## loss of one H atom from adsorbed (CH3)2NNH2 to the Mo(110) surface, leaving CH3N(CH2)NH2* and H*, at a (CH3)3CN precoverage of 2.9 per nm², simulation cell of 1.75 nm² in the surface plane
r2SCAN+rVV10//rev-vdW-DF2 results
remark: the same calculation in rev-vdW-DF2 missed its lab check on clean surfaces' barriers; the clean surface's cell may differ in width
energy of the transition state less that on the clean surface, both relative to the gas: 1.19 eV

## H2* → 2 H* on PF3-precovered Ir(111) (2.9 PF3/nm²), simulation cell of 1.03 nm² in the surface plane
optB88-vdW//rev-vdW-DF2 results
remark: the same calculation in rev-vdW-DF2 missed its lab check on clean surfaces' barriers; a stray imaginary mode, so a lower structure may lie near; the saddle is mainly another motion than the bond's breaking; the clean surface's value is doubtful
energy of the transition state less that on the clean surface, both relative to the gas: 0.01 eV

## H2O* → OH* + H* step on the (0001) facet of Ru precovered with 1.3 hfac per nm², 1.59 nm² cell, hfac: hexafluoroacetylacetonate
r2SCAN+rVV10//rev-vdW-DF2 results
remark: the same calculation in rev-vdW-DF2 missed its lab check on clean surfaces' barriers; the barrier may be too high, as the path starts above the reactants' lowest state; the clean surface's cell may differ in width
energy of the transition state less that on the clean surface, both relative to the gas: -0.02 eV

## decomposition of *Rh(CH2CHCH2)3 to *Rh(CH2CHCH2)2 and *CH2CHCH2 on NH-modified Rh(211) (NH coverage 7.9 nm⁻²), simulation cell of 1.78 nm² in the surface plane
rev-vdW-DF2 results
remark: this method missed its lab check on clean surfaces' barriers; the clean surface's value is doubtful
energy of the transition state less that on the clean surface, both relative to the gas: 2.55 eV

## reaction Ni(CH2CHCH2)(Cp)* → Ni(cyclo[CCHCHCHCH])(CH2CHCH2)* + H* on Ni-terminated δ-Ni2Si(100) (axes b < a < c) precovered with 2.9 N(CH3)2 per nm², simulation cell of 1.05 nm² in the surface plane
rev-vdW-DF2 results
remark: this method missed its lab check on clean surfaces' barriers; the layer rearranges into a higher form than its reference, and a lower one may exist; it binds differently on the clean surface
energy of the transition state less that on the clean surface, both relative to the gas: 1.42 eV